{"formula": "the aqueous cleavage of the Si-O bond of Si(OH)F2-OSi(OH)3 (a cluster model of SiO2) by water (helped by H3PO4)", "case": "3 further explicit waters, etchant at 1 mol/L, associative path", "xc": "PBE0-D3(BJ)/SMD//B3LYP-D4", "remark": "this method missed its lab check; in ωB97M-V/SMD it lies below a neighboring minimum, so is no barrier from that side", "free energy of the third activated complex (H transfer) relative to the sum of the individual reactant free energies at 25 °C [kJ/mol]": 36.8}
{"formula": "Si-N bond scission by aqueous H3PO4 in Si(NHSiH3)2F-NHSiH3 (a model cluster for Si3N4)", "case": "3 further explicit waters, etchant at 1 mol/L, associative path", "xc": "ωB97M-V/SMD//B3LYP-D4", "remark": "this method missed its lab check", "ΔG(separated reactants → Si-N cleavage TS3) at 25 °C [kJ/mol]": 10.0, "product-complex free energy at 25 °C, referenced to the free reactants [kJ/mol]": -29.4}
{"formula": "attack of an F⁻ ion on GeH(GeH3)(OH)–H (a cluster mimicking germanium) with Ge–H bond cleavage under aqueous conditions", "case": "3 further explicit waters, etchant at 1 mol/L, associative path", "xc": "ωB97M-V/C-PCM//B3LYP-D4", "remark": "this method missed its lab check; in ωB97M-V/SMD it lies below a neighboring minimum, so is no barrier from that side", "free energy of the third activated complex (H transfer) relative to the sum of the individual reactant free energies at 25 °C [kJ/mol]": 135.3}
{"formula": "aqueous-phase F⁻ attack that cleaves the Si–N bond of the SiN_x model cluster Si(OH)3-NHSiH3", "case": "3 further explicit waters, etchant at 1 mol/L, associative path", "xc": "LC-ωPBE-D3(BJ)/SMD//B3LYP-D4", "remark": "this method missed its lab check; in ωB97M-V/SMD it lies below a neighboring minimum, so is no barrier from that side", "free energy of the third activated complex (H transfer) relative to the sum of the individual reactant free energies at 25 °C [kJ/mol]": 63.7}
{"formula": "Al-O cleavage by HF(aq) in a model of Al silicate (cluster: [Al(OH)3-OSi(OH)3]⁻)", "case": "3 further explicit waters, etchant at 1 mol/L, a path on which the metal first binds the new group", "xc": "PBE0-D3(BJ)/SMD//B3LYP-D4", "remark": "this method missed its lab check; in ωB97M-V/SMD it lies below a neighboring minimum, so is no barrier from that side; includes the metal's uptake of water; the metal may hold too few waters; forms with a further bridge, which can be much lower, were left out", "ΔG(separated reactants → Al-O cleavage TS3) at 25 °C [kJ/mol]": 0.5}
{"formula": "aqueous-phase Si-Si bond-breaking reaction of OH⁻ with Si(OSiH3)3-SiH3 (a model compound for silicon underneath its native oxide layer)", "case": "3 further explicit waters, etchant at 1 mol/L, associative path", "xc": "ωB97M-V/C-PCM//B3LYP-D4", "remark": "this method missed its lab check; in ωB97M-V/SMD it lies below a neighboring minimum, so is no barrier from that side", "free energy of the third activated complex (H transfer) relative to the sum of the individual reactant free energies at 25 °C [kJ/mol]": -22.7}
{"formula": "Si–O bond cleavage in Si(OSiH3)2(OH)-OH (a cluster model of SiO2) by HF2⁻ in aqueous solution", "case": "3 further explicit waters, etchant at 1 mol/L, associative path", "xc": "PBE0-D3(BJ)/SMD//B3LYP-D4", "remark": "this method missed its lab check; in ωB97M-V/SMD it lies below a neighboring minimum, so is no barrier from that side", "ΔG(separated reactants → Si-O cleavage TS3) at 25 °C [kJ/mol]": 35.6}
{"formula": "cleavage of the Si–Si bond in the Si cluster model Si(SiH3)2(OH)-SiH3 by aqueous F⁻", "case": "2 further explicit waters, etchant at 1 mol/L, associative path", "xc": "LC-ωPBE-D3(BJ)/SMD//B3LYP-D4", "remark": "this method missed its lab check; in ωB97M-V/SMD it lies below a neighboring minimum, so is no barrier from that side", "free energy of the third activated complex (H transfer) relative to the sum of the individual reactant free energies at 25 °C [kJ/mol]": 60.0}
{"formula": "aqueous-phase Si–Ge bond scission by HF + H3O⁺ in the SiGe model cluster Si(GeH3)(OH)2-GeH3", "case": "3 further explicit waters, etchant at 1 mol/L, its parts already together, associative path", "xc": "LC-ωPBE-D3(BJ)/SMD//B3LYP-D4", "remark": "this method missed its lab check; in ωB97M-V/SMD it lies below a neighboring minimum, so is no barrier from that side", "G(TS3, 2 H transfers) − ΣG(isolated reactants) at 25 °C [kJ/mol]": 78.8}
{"formula": "Si-N cleavage reaction in silicon nitride wet etching by aqueous OH⁻ (model cluster Si(OH)3-NH2)", "case": "4 further explicit waters, etchant at 1 mol/L, associative path", "xc": "LC-ωPBE-D3(BJ)/SMD//B3LYP-D4", "remark": "this method missed its lab check; in ωB97M-V/SMD it lies below a neighboring minimum, so is no barrier from that side", "free energy of the third activated complex (H transfer) relative to the sum of the individual reactant free energies at 25 °C [kJ/mol]": -1.3}
{"formula": "reaction in water in which HF, acting with HCl, cleaves the Si–O bond of a Si(OSiH3)2F-OSiH3 cluster used to model SiO2", "case": "3 further explicit waters, etchant at 1 mol/L, its parts already together, associative path", "xc": "PBE0-D3(BJ)/SMD//B3LYP-D4", "remark": "this method missed its lab check; in ωB97M-V/SMD it lies below a neighboring minimum, so is no barrier from that side", "ΔG(separated reactants → Si-O cleavage TS3) at 25 °C [kJ/mol]": 53.6}
{"formula": "Si-Si bond cleavage in Si(SiH3)2(OH)-SiH3 (a cluster model of silicon) by HF in aqueous solution", "case": "6 further explicit waters, etchant at 1 mol/L, associative path", "xc": "LC-ωPBE-D3(BJ)/SMD//B3LYP-D4", "remark": "this method missed its lab check; in ωB97M-V/SMD it lies below a neighboring minimum, so is no barrier from that side", "free energy of the third activated complex (H transfer) relative to the sum of the individual reactant free energies at 25 °C [kJ/mol]": 99.4}
{"formula": "the aqueous cleavage of the Y-O bond of Y(OH)2(H2O)-OY(OH)2(H2O) (a cluster model of Y2O3) by HF with H3O⁺", "case": "3 further explicit waters, etchant at 1 mol/L, its parts already together, a path on which the metal first binds the new group", "xc": "PBE0-D3(BJ)/SMD//B3LYP-D4", "remark": "this method missed its lab check; in ωB97M-V/SMD it lies below a neighboring minimum, so is no barrier from that side; includes the metal's uptake of water; the metal may hold too few waters; forms with a further bridge, which can be much lower, were left out", "ΔG(separated reactants → Y-O cleavage TS3) at 25 °C [kJ/mol]": -141.1}
{"formula": "Ga(OH)2(H2O)-NHGa(OH)2(H2O) + 2 HF reaction (aqueous, Ga-N cleavage, GaN cluster model)", "case": "3 further explicit waters, etchant at 1 mol/L, its parts already together, a path on which the metal first binds the new group", "xc": "LC-ωPBE-D3(BJ)/SMD//B3LYP-D4", "remark": "this method missed its lab check; no saddle was found, so a constrained structure stands in for it; includes the metal's uptake of water; the metal may hold too few waters; forms with a further bridge, which can be much lower, were left out", "G(TS3, Ga-N breaking + H transfer) − G(separated reactants) at 25 °C [kJ/mol]": 15.4}
{"formula": "aqueous cleavage of the Ti-N bond of Ti(OH)3-NHTi(OH)3 (a cluster model of the oxidised surface of a nitride of Ti) by oxalic acid", "case": "3 further explicit waters, etchant at 1 mol/L, a path on which the metal first binds the new group", "xc": "LC-ωPBE-D3(BJ)/SMD//B3LYP-D4", "remark": "this method missed its lab check; no saddle was found, so a constrained structure stands in for it; includes the metal's uptake of water; the metal may hold too few waters; forms with a further bridge, which can be much lower, were left out", "ΔG(separated reactants → Ti-N cleavage TS3) at 25 °C [kJ/mol]": -14.7}
{"formula": "Si–N bond cleavage by H3PO4 together with H3O⁺ in the silicon nitride cluster model Si(NH2)3-NH2 in aqueous solution", "case": "3 further explicit waters, etchant at 1 mol/L, its parts already together, associative path", "xc": "ωB97M-V/C-PCM//B3LYP-D4", "remark": "this method missed its lab check", "ΔG‡ for Si-O bond formation via TS3 measured from the separated reactants at 25 °C [kJ/mol]": -92.1, "relative Gibbs energy of intermediate 4 (adduct, 25 °C, separated reactants taken as zero) [kJ/mol]": -144.0, "Gibbs free energy of the fifth intermediate (adduct) relative to the separated reactants at 25 °C [kJ/mol]": -138.3, "G_rel of intermediate 6 (adduct, 25 °C, zero at isolated reactants) [kJ/mol]": -191.4, "G(TS5, Si–N cleavage) − G(separated reactants) at 25 °C [kJ/mol]": -125.3, "product-complex free energy at 25 °C, referenced to the free reactants [kJ/mol]": -192.5}